1. low-density amorphous InGaZnO$_4$ (5.24 g/cm³), Ga atom (bonded to 4 O at 1.83 to 1.88 Å), sample 8, generated by quenching, no defect introduced: r²SCAN with semicore states (remark: such values missed their lab check; a learned potential made the glass) quadrupole interaction constant C_Q of the ⁷¹Ga nucleus 13.9 MHz